According to LAK on r²SCAN geometries, a Zn atom (bonded to 4 O; 3.74 Å from the defect) at an O vacancy (charge 0; the missing O was bonded to 2 In and 2 Zn; nearest metals Zn at 1.5 Å, In at 1.9 Å, In at 2.4 Å, Zn at 2.6 Å and Zn at 3.0 Å) in amorphous In-Zn oxide (In:Zn = 1:3) (remark: such values missed their lab check; a learned potential made the glass; it may ionize in a larger cell; includes a lasting rearrangement of the glass) has a nuclear quadrupole coupling constant C_Q of ⁶⁷Zn of -25.5 MHz. At the rev-vdW-DF2 level, the decomposition of chemisorbed or physisorbed CH₃CHCH to surface-bound CH₃CCH and H on Al/Sc-terminated Al₃Sc(111) shows a C-H bond length in the transition state (breaking bond) of 1.42 Å, an absolute value of the transition-state imaginary frequency, frozen slab of 755 cm⁻¹, a Bader charge on the adsorbate in the transition state (net) of -1.89 e and a zero-point energy contribution to the forward activation barrier of -0.14 eV. At the LAK + defect scattering theory level, an aluminum vacancy in cubic AlZr₃ in #221 (remark: not checked against measurements) shows a dilute-limit defect resistivity per at.% of 6.53 μΩ cm per at.%. According to ωB97M-V//r²SCAN+rVV10, the reaction Ru(tmm)(CO)3 → Ru(tmm)(CO)2* + CO (Ru(tmm)(CO)3 = tricarbonyl(trimethylenemethane)ruthenium) at a full inhibitor layer of benzotriazole (bound by benzotriazole + NH2* → C6H4N3* + NH3; 3.4 per nm²), less one molecule per cell, on amorphous Si3N4 with 4.3 NH2 and 4.3 NH per nm² (1.16 nm² cell) (remark: not checked against measurements; its edge-sharing tetrahedra may be unusually reactive; one patch of a glass that a learned potential made; the slab has a lower form) has an E(adsorbed products) − E(separated reactants) of 0.12 eV and an energy of the separated products relative to the separated reactants of 0.28 eV. According to scalar-relativistic Hartree-Fock, an isolated pair of neutral Mn and Se atoms (lowest electronic state found, relative to the separate atoms) (remark: not checked against measurements) has a pair potential V(r) at r = 0.6 Å of 775.6 eV, a pair potential V(r) at r = 0.7 Å of 469.4 eV, a pair potential V(r) at r = 0.8 Å of 290.3 eV, a pair potential V(r) at r = 0.9 Å of 180.9 eV, a pair potential V(r) at r = 1 Å of 114.4 eV and a pair potential V(r) at r = 1.1 Å of 73.40 eV. According to ωB97M-V/SMD//B3LYP-D4, Si–Ge oxidation by H₂O₂(aq) in SiGe modeled as the SiH₂(OH)-Ge(GeH₃)₃ cluster (1 M etchant, +3 explicit H2O, multi-step oxidation) (remark: this method missed its lab check; ωB97M-V's barriers for Ge and SiGe are far above those from measured etch rates) has an in vacuo electronic energy contribution to the free energy of activation at 25 °C of -39.0 kJ mol⁻¹, a continuum solvation contribution to ΔG‡ at 25 °C of 63.7 kJ mol⁻¹, a contribution of the zero-point energy change to the free energy of activation at 25 °C of 3.9 kJ mol⁻¹, a ΔH_therm contribution to ΔG‡(25 °C) of -2.4 kJ mol⁻¹ and a −TΔ‡S (25 °C) of 60.7 kJ mol⁻¹. According to r2SCAN meta-GGA, an In atom (bonded to 5 O; to 4 O without the defect; 3.20 Å from the defect) at an O vacancy (charge +2; the missing O was bonded to 3 In; nearest metals In at 2.3 Å, In at 2.5 Å, In at 3.0 Å, In at 3.2 Å and In at 3.5 Å) in amorphous mixed oxide of indium, gallium and zinc in the atomic proportions 10:1:1 (remark: not checked against measurements; a learned potential made the glass; without the cell's charged background, about 0.2 eV higher per unit of positive charge; with the core hole its sign may differ) has an initial-state indium 1s core-electron binding energy minus its mean value in the film without defects of -0.17 eV and an initial-state ΔBE(In 1s) vs. the same atom without the defect of -0.09 eV. At the r²SCAN+rVV10//rev-vdW-DF2 level, the MoO(OH) adsorbate on Mo(111) (remark: the same calculation in rev-vdW-DF2 missed its lab check) shows a formation energy referenced to solid Mo and gas-phase H₂O and H₂ of -3.19 eV. According to HSE06 ΔSCF, an O atom (bonded to 2 Al at 1.71 to 1.73 Å and 1 In at 2.24 Å; 0.6 Å into the amorphous In3GaZn2O8 from the interface) in a stack of Al₂O₃ on In₃GaZn₂O₈ (both amorphous) (remark: atoms' shifts narrowly missed their lab check; one small model of the interface) has an EB − ⟨EB⟩ for O 1s (average taken inside the amorphous In₃GaZn₂O₈) of 0.22 eV. At the ωB97M-V/SMD//B3LYP-D4 level, the aqueous cleavage of the Si-N bond of Si(NH2)-NH at a corner of the cage Si4(NH)6, whose other corners bear H (a cluster model of silicon nitride) by water (in neat water with 3 additional explicit waters, associative route) (remark: this method missed its lab check; ωB97M-V's Si-N barriers are far below those from measured etch rates) shows an in vacuo electronic energy contribution to the free energy of activation at 25 °C of 39.4 kJ mol⁻¹, a continuum solvation contribution to ΔG‡ at 25 °C of -13.4 kJ mol⁻¹, a contribution of the zero-point energy change to the free energy of activation at 25 °C of 5.9 kJ mol⁻¹, a ΔH_therm contribution to ΔG‡(25 °C) of -0.6 kJ mol⁻¹ and a −TΔ‡S (25 °C) of 46.7 kJ mol⁻¹. At the r2SCAN meta-GGA level, a Ga atom (bonded to 4 O; to 5 O without the defect; 2.29 Å from the defect) at an O vacancy (charge 0; the missing O was bonded to 2 In, 1 Ga and 1 Zn; nearest metals In at 1.5 Å, In at 1.7 Å, Ga at 2.3 Å, Zn at 2.9 Å and Ga at 3.4 Å) in amorphous mixed oxide of indium, gallium and zinc in the atomic proportions 3:1:2 (remark: such values missed their lab check; a learned potential made the glass; includes a lasting rearrangement of the glass) shows a gallium-71 quadrupolar coupling C_Q of 10.8 MHz and an asymmetry parameter of the nuclear quadrupole interaction of 0.59. At the PBE0-D3(BJ)//ωB97X-D3(BJ) level, the gas-phase DEA reaction AsO₂F + e⁻ → AsO₂⁻ + F (remark: not checked against measurements) shows a thermochemical onset at 0 K of 0.33 eV.